- BaIrGeO6 (P312), +2% biaxial strain parallel to (0001): DFT-r2SCAN (remark: doubtful) energy difference ΔE with respect to the unstrained lattice 8.901 meV/atom
- MnCo2Sn (Fm-3m), +2% strain applied along the [110] axis: PET-OMat-S (machine-learned potential) energy difference ΔE with respect to the unstrained lattice 3.545 meV/atom, uniaxial tensile stress (negative in compression) 4.231 GPa
- K4Na2SbBi (P-6m2), -1.2% strain applied along the [1-100] axis: DFT-PBEsol energy difference ΔE with respect to the unstrained lattice 0.561 meV/atom, uniaxial tensile stress (negative in compression) -0.347 GPa
- CdTiO3 (Pna21), -1.5% biaxial strain in the (010) plane: PET-OMat-S (machine-learned potential) energy difference ΔE with respect to the unstrained lattice 3.872 meV/atom, mean biaxial stress (tension positive) -3.681 GPa
- LuBiO4 (P2_1/c), -1% strain applied along the [001] axis: DFT-PBEsol energy difference ΔE with respect to the unstrained lattice 0.775 meV/atom, uniaxial tensile stress (negative in compression) -1.921 GPa
- La3Ni2Sn7 (Cmmm), -0.8% strain applied along the [010] axis: DFT-r2SCAN (remark: doubtful) energy difference ΔE with respect to the unstrained lattice 0.635 meV/atom
- Pt3In2 (P6_3/mmc), -2% strain applied along the [1-100] axis: DFT-r2SCAN energy difference ΔE with respect to the unstrained lattice 5.061 meV/atom, uniaxial tensile stress (negative in compression) -4.415 GPa
- BaPt2P (I4_1/amd), ε_biax = +4.5% in the (110) plane, all other strains zero: PET-OMat-S (machine-learned potential) energy difference ΔE with respect to the unstrained lattice 58.43 meV/atom, mean biaxial stress (tension positive) 6.990 GPa
- SrPbMo2O8 (I-4), -1.6% uniaxial strain along [001]: DFT-PBEsol energy difference ΔE with respect to the unstrained lattice 0.995 meV/atom, uniaxial tensile stress (negative in compression) -1.185 GPa
- kesterite CZGeS, -2% strain applied along the [110] axis: DFT (LDA) energy difference ΔE with respect to the unstrained lattice 2.511 meV/atom, uniaxial tensile stress (negative in compression) -2.186 GPa
- LiMgIr4Sn4 (Pmm2), -0.75% biaxial strain parallel to (001): DFT-PBEsol (remark: doubtful) energy difference ΔE with respect to the unstrained lattice 1.130 meV/atom
- Cd3Hg2S3Te2 (I-4m2), +2.4% [001] uniaxial strain, lateral dimensions fixed: SOGGA11 energy difference ΔE with respect to the unstrained lattice 1.764 meV/atom, uniaxial tensile stress (negative in compression) 1.109 GPa
- Fe6PtPd (Fm-3m), +1.5% strain applied along the [001] axis: MACE-MPA-0 (machine-learned potential) energy difference ΔE with respect to the unstrained lattice 0.414 meV/atom, uniaxial tensile stress (negative in compression) 0.785 GPa
- Pb7S3Se3Te (R3m), +1% biaxial strain in the (0001) plane: SevenNet-0 (machine-learned potential) energy difference ΔE with respect to the unstrained lattice 0.952 meV/atom, mean biaxial stress (tension positive) 0.512 GPa
- BaCaSr2Zn2Bi4 (Cm), +3% biaxial strain in the (001) plane, other dimensions held: DFT-r2SCAN energy difference ΔE with respect to the unstrained lattice 14.96 meV/atom, mean biaxial stress (tension positive) 2.266 GPa
- Pr2O3 (dipraseodymium trioxide) (P-3m1), ε_biax = -3.6% in the (11-20) plane, all other strains zero: MACE-MPA-0 (machine-learned potential) energy difference ΔE with respect to the unstrained lattice 37.75 meV/atom, mean biaxial stress (tension positive) -11.42 GPa
- Mg3Y2Co2 (C2/m), +4.5% biaxial strain in the (010) plane: MACE-MPA-0 (machine-learned potential) energy difference ΔE with respect to the unstrained lattice 8.147 meV/atom, mean biaxial stress (tension positive) 1.274 GPa
- Sc4SiGeO10 (I-4m2), under +4.5% shear between [110] and [001]: DFT-PBEsol energy difference ΔE with respect to the unstrained lattice 6.720 meV/atom, τ 3.753 GPa
- Sc2InGaO6 (R3), -0.75% strain applied along the [11-20] axis: MACE-MPA-0 (machine-learned potential) energy difference ΔE with respect to the unstrained lattice 0.402 meV/atom, uniaxial tensile stress (negative in compression) -1.452 GPa
- W5Mo (C2/m), +3.6% biaxial strain parallel to (100): EAM (force field) energy difference ΔE with respect to the unstrained lattice 66.17 meV/atom, mean biaxial stress (tension positive) 17.50 GPa
- Ru3PtNiAl5 (P4mm), under +1.5% shear between [001] and [100]: MACE-MPA-0 (machine-learned potential) energy difference ΔE with respect to the unstrained lattice 0.941 meV/atom, τ 1.494 GPa
- vacancy-ordered double perovskite rubidium chloroplatinate (Fm-3m), ε_biax = +1% in the (001) plane, all other strains zero: CHGNet 0.3.0 (machine-learned potential) energy difference ΔE with respect to the unstrained lattice 0.523 meV/atom, mean biaxial stress (tension positive) 0.281 GPa
- ScO2 (scandium dioxide) (C2/m), ε_biax = +2.4% in the (001) plane, all other strains zero: DFT-r2SCAN (remark: doubtful: two programs disagree under PBEsol) energy difference ΔE with respect to the unstrained lattice 16.02 meV/atom
- GaIn4As2Sb3 (I-4m2), +2% strain applied along the [100] axis: DFT-PBEsol energy difference ΔE with respect to the unstrained lattice 2.235 meV/atom, uniaxial tensile stress (negative in compression) 1.192 GPa